r2SCAN gives IrB2 (iridium diboride) (P63/mmc) a density of 12.46 g/cm³, an energy above competing phases of 115 meV/atom, a cohesive energy of 6.54 eV/atom and a states at Fermi level of 0.36 per eV per atom.

r2SCAN+rVV10 predicts that a Cu2SiSe3(110) slab (Cmc21) has a surface energy of 0.5 J/m².

r2SCAN predicts that Ti7N8 (P4/mmm) has an energy of formation of -1.7 eV per atom.

r2SCAN predicts that a SrRu2P2(001) slab (I4/mmm) (slab: large) has an adsorption energy of H by r2SCAN of 0.15 eV, an adsorption energy of CH3 by r2SCAN of 0.88 eV and an adsorption energy of H less that of CH3 by r2SCAN of -0.73 eV.

r2SCAN+U gives FeReO5 (P4/n) an energy of formation of -1.7 eV per atom.

r2SCAN predicts that CeZr2N4 (C2/m) has a bulk modulus of 197 GPa.

r2SCAN+rVV10 gives MgSbTe2I (R-3m) a barrier to sliding of 1.04 meV/Å² and a barrier to sliding, at the harder gap if there are two of 2.06 meV/Å².

r2SCAN predicts that an YRhO3(012) slab (Pnma) has a surface energy of 2.1 J/m².

r2SCAN gives the (201) surface of Ag8Al6RhHfF32 (P-1) an ionization potential of 5.8 eV.

r2SCAN predicts that Ba2HgWO6 (I4/m) has a density of 8.32 g/cm³, an energy above competing phases of 39 meV/atom and a cohesive energy of 5.36 eV/atom.

r2SCAN predicts that Ti2W3N5 (Cm) has an energy of formation of -1.0 eV per atom.

r2SCANh gives Li11CuZr4Nb4Te8O48 (P1) a calculated band gap with spin-orbit coupling of 1.64 eV.

r2SCAN+rVV10, with faces that a learned potential relaxed and DFT didn't predicts that SrLa3Sb2 (P4/nmm) has a formation energy of a 5 nm particle, from slabs that a learned potential relaxed and DFT didn't of -0.871 eV per atom.

r2SCAN+rVV10 predicts that CsCuHfSe3 (Cmcm) has a bulk modulus of 41 GPa.

r2SCAN predicts that a GdGa15As16(211) slab (I-43m) (remark: may be polar) has a surface energy of 0.9 J/m².

r2SCAN gives the (230) surface of Be2GeSiN4 (Pc) (remark: may be polar) a surface energy of 2.4 J/m².